1. GaMe3 adsorbed on bare wurtzite ZnO(10-10), associative (non-dissociative) adsorption at 0.75 nm⁻²: r2SCAN+rVV10 (remark: partly dissociated, with a bond stretched by over 18%) length of the shortest adsorbate-to-surface C-Zn bond 2.05 angstrom, length of the shortest adsorbate-to-surface Ga-O bond 1.94 angstrom, largest change in Ga–C bond distance upon adsorption 0.388 angstrom, largest change in C–H bond distance upon adsorption 0.010 angstrom